As₃Au₃Ba₂Ra₄ (I4/mmm) was studied in r2SCAN+rVV10, where its magnetic moment equals 0.00 μB per atom.
Al(OH)3 (P212121) was studied in r²SCAN, where its formation energy per atom equals -1.88 eV per atom. Measurements on Al(OH)3 (phase not stated) find a formation enthalpy of -1276 kJ/mol (298 K).
Within r²SCAN, GeIrPa (Pnma) is found to have a calculated bandgap of 0.00 eV.
Na3Mg2NbO6 (C2/m) was studied in r²SCAN, where its formation energy per atom equals -2.60 eV per atom.
Within HSE, HNiRbSe₂ (P2₁/m) is found to have a calculated minimum direct band gap of 2.19 eV.
Cr₂MnO₆ (P4₂/mnm) was studied in GGA-PBE, where its magnetic moment equals 0.11 μB per atom.
Within r2SCAN+U, CoLi₂O₃ (C2/m) is found to have a calculated bandgap of 1.60 eV.
double perovskite Ba₂MgMoO₆ was studied in r²SCAN, where its anodic limit vs. Mg equals 3.04 V, its reduction potential vs. Mg equals 0.98 V, its gravimetric capacity from magnesium released in the initial oxidation step equals 109 mAh/g, its specific capacity for the first step of reduction by magnesium equals 328 mAh/g and its width of the electrochemical stability window vs. Mg equals 2.06 V.